1. ordered In$_{0.75}$Ga$_{0.25}$P (010) [Cm, no. 8], 8.1 Å thin film: r²SCAN mean distance to the nearest neighbour 2.433 Å, distance between the film's outermost nuclei 6.892 Å, shortest distance between two atoms 2.305 Å
2. C$_3$Mo$_2$W [P-6m2, no. 187]: PBE density of states within about 0.4 eV of the Fermi level 0.201 states/eV per atom
3. monoclinic zinc tungstate (001), 10.0 Å thin film: r²SCAN ionization energy 8.1 eV
4. CaF$_4$Mg [P4/mmm, no. 123]: PBEsol (remark: doubtful: the cell and its end members may not have kept one structure) energy of mixing from CaF2 and MgF2 in the Fm-3m structure 41.23 meV/atom
5. orthorhombic dimolybdenum carbide: PBE formation energy -0.2 eV/atom; vs lab value: formation enthalpy -52.3 kJ/mol, or -0.181 eV/atom (orthorhombic, 298 K)
6. CoFe (110) [Cmme, no. 67], 9.1 Å thin film: PBEsol density of states within about 0.2 eV of the Fermi level 1.030 states/eV per atom, spin polarisation near the Fermi level -44.92 %, largest spin moment on one atom 2.714 μB
7. Ni3S2 [R32], (10-11) surface, 12.0 Å film: r²SCAN work function 4.6 eV
8. AlAs$_6$Ga$_2$In$_3$ [P-4m2, no. 115], Ge substituting for As (site 2 of 3), on 1 of 12 sublattice sites: revPBE+D3(BJ) (remark: doubtful: it includes the strain energy of another functional's geometry) substitution energy 1.1 eV
9. W2SSe3 [P-1]: r2SCAN+D3(BJ) calculated widest gap near the Fermi level 1.065 eV, calculated gap between filled and empty levels 1.065 eV
10. MoP$_2$Ti [Imm2, no. 44]: SevenNet-l3i5 (machine-learned potential) bulk modulus 165 GPa
11. O$_6$SnSr$_2$Ti [I4/m, no. 87], Nb substituting for Ti, on 1 of 4 sublattice sites: PBE (remark: doubtful) net spin moment of the cell 0.288 μB, largest spin moment on one atom 0.074 μB
12. MoS$_8$Ti$_3$ [Cmmm, no. 65]: PBE calculated band gap 0.0 eV
13. C$_2$SiW [Pmn2$_1$, no. 31]: MACE-MPA-0 (machine-learned potential) lowest optical phonon at the zone centre (negative if imaginary) 94.32 cm⁻¹
14. hexagonal nickel monosulfide (10-10), 11.8 Å thin film: PBEsol work function 5.4 eV
15. HfN$_4$Ti$_2$Zr [I-4m2, no. 119]: r²SCAN lattice constant a 4.423 Å, lattice constant c 8.806 Å
16. ScCl3, S substituting for Cl in a sheet, 1 in 24: PBE ionization energy 7.5 eV